| Formula | Space group | Case | Functional | Remark | Result |
|---|---|---|---|---|---|
| cyclo[C(CH2CH3)CH2CH2CH2CHCH]* on Mo(111) | - | - | RPBE//rev-vdW-DF2 | the same calculation in rev-vdW-DF2 missed its lab check | formation energy (reference species: CH4(g), H2(g)) 7.87 eV |
| clean Si(001)-2×1, with its top three layers of Ge | - | reaction SiHCl3(g) → SiHCl2* + Cl* (dissociative adsorption; the two halves go to the two atoms of one dimer) at whichever two nearby dimer atoms give the lowest path (bare Ge and bare Ge), 2.36 nm² cell | transition-state theory on r2SCAN+rVV10 | this method missed its lab check on barriers | log₁₀ of the rate of crossing the barrier from the gas, per free site, in s⁻¹, at p = 1 Torr and T = 400 °C 0.2; log₁₀ of the rate of crossing the barrier from the gas, per free site, in s⁻¹, at p = 1 Torr and T = 600 °C 0.4; log₁₀ of the rate of crossing the barrier from the gas, per free site, in s⁻¹, at p = 1 Torr and T = 800 °C 0.6; log₁₀ of the rate of crossing the barrier from the gas, per free site, in s⁻¹, at p = 1 Torr and T = 1000 °C 0.8; log10 of the rate constant in s⁻¹ from the adsorbed state at 400 °C 8.6; log10 of the rate constant in s⁻¹ from the adsorbed state at 600 °C 9.3 |
| a-SiO2 with an OH site density of 4.1 sites/nm² | - | full inhibitor layer of phenylphosphonic acid (bound by PhPO3H2 + OH* → PC6H6O3* + H2O), surface cell area 1.45 nm², 3.4 molecules nm⁻² | r2SCAN+rVV10 | one patch of a glass that a learned potential made; the slab has a lower form | top of the occupied states of the slab on the absolute (vacuum) energy scale -6.05 eV; slab CBM position on the absolute (vacuum) energy scale -1.71 eV |
| m-HfO2 | - | interstitial iron, charge +3, spin 3/2, about Ci symmetry, nucleus: O with 1 Fe at 1.81 Å and 3 Hf at 2.19 to 2.29 Å, 1.81 Å from the atom with the most spin, mean of 2 alike | HSE06 | - | l = 1 component of the spin population in the atom's PAW sphere 0.045 electrons |
| a-InGaZnO4 | - | Zn atom (neighbours O at 1.95, 1.95, 1.98 and 2.02 Å; nearest metal In at 2.97 Å; 3.88 Å from the defect) at interstitial H (charge +1; as a hydroxyl; nearest metals Zn at 2.3 Å, Zn at 2.6 Å, Zn at 2.6 Å, Zn at 2.7 Å and Ga at 2.8 Å) | r²SCAN | not checked against measurements; a learned potential made the glass; without the cell's charged background, about 0.2 eV higher per unit of positive charge; with the core hole its sign may differ | initial-state Zn 1s core-level binding energy shift relative to the Zn average in the defect-free film 0.23 eV; initial-state contribution to the Zn 1s binding energy shift, referenced to the same atom with no defect present -0.26 eV |
| gallium arsenide (GaAs) | F-43m | ordered substitutional alloy with Sb occupying 1/4 of the As sites, electrically neutral P-43m cell of Ga4As3Sb, shear loading along [11-2] on (111), fully relaxed apart from the imposed shear | r²SCAN | - | strain normal to the shear plane at 42% shear strain -1.3 % |
| clean Ru(0001) | - | reaction Ru(tmm)(CO)3 → Ru(tmm)(CO)3* (between the inhibitors; Ru(tmm)(CO)3 = tricarbonyl(trimethylenemethane)ruthenium) at a full inhibitor layer of ethanol (bound by EtOH → C2H5O* + ½ H2; 5.7 per nm²), less one molecule per cell,, 1.57 nm² surface unit cell, gas-phase pressure of 10 Pa | transition-state theory on optB88-vdW//r2SCAN+rVV10 | not checked against measurements; from a constrained structure, not a true saddle; the inhibitors move aside, over an unknown barrier; the top may be a constrained point on the way into the layer; with estimated vibrations | log10[k(250 °C)/s⁻¹] for the adsorbed precursor state reacting 6.1 |
| bare silicon (001) surface with a 2×1 reconstruction | - | band of the umbrella of CH3 bonded to Si (one mode per cell) at the reacting site after the step SiH3CH3(g) → SiH2CH3* + H* (at neighbouring atoms of two dimers in one row (bare Ge and bare Ge)), in-plane cell area of 2.4 nm² | r2SCAN+rVV10 | not checked against measurements; this method's intensities are noisy on Si and Ge, and weak ones by twofold or more; the product may have lower forms | infrared band strength per cell for out-of-plane polarisation 0.9 km/mol |
| a free-standing (011) film of 8 cation layers cut from polar orthorhombic (Pca21) Hf0.5Zr0.5O2 | - | polar axis c, Hf and Zr in alternate planes, at +3% biaxial strain, bare, faces named by its polarization as cut | r2SCAN+rVV10 | not checked against measurements; the film left that phase as it relaxed, and what it became depends on the search | effective coordination number CN_eff for cation plane 1, starting from the surface with positive polarization charge 5.3; effective coordination number CN_eff for cation plane 2, starting from the surface with positive polarization charge 6.2; effective coordination number CN_eff for cation plane 3, starting from the surface with positive polarization charge 5.9; effective coordination number CN_eff for cation plane 4, starting from the surface with positive polarization charge 6.0; effective coordination number CN_eff for cation plane 5, starting from the surface with positive polarization charge 6.0; effective coordination number CN_eff for cation plane 6, starting from the surface with positive polarization charge 5.9 |
| NiSi2 | Fm-3m | slip by [100] on (001), between atomic planes 1.31 Å apart, under 3% compressive strain along the plane's normal, counting the work against that constant stress | RPBE on r2SCAN geometries | not checked against measurements | unstable stacking fault energy γ_usf with in-plane relaxation also allowed 1458 mJ/m² |